Simulation summary

| formula | system | functional | remark | ΔE_vac (P+ surface minus P− surface) [eV] |
|---|---|---|---|---|
| a free-standing (011) film of 6 cation layers cut from polar orthorhombic (Pca21) HfO2 | polar axis c, bare | LDA on r²SCAN+rVV10 geometries | not checked against measurements; it may have no barrier to the lower form; only metastable | -1.17 |
| slab model of the orthorhombic Pca21 ZrO2 (101) surface (free-standing, 8 cation layers) | ε_biaxial = +1.5%, bare slab, polar axis ∥ [001] | LDA on r²SCAN+rVV10 geometries | not checked against measurements; it may have no barrier to the lower form; only metastable | -1.16 |
| a free-standing (011) film of 5 cation layers cut from polar orthorhombic (Pca21) Hf0.5Zr0.5O2 | polar axis c, Hf and Zr in alternate planes, bare | r²SCAN on r²SCAN+rVV10 geometries | not checked against measurements; it may have no barrier to the lower form; only metastable | -1.42 |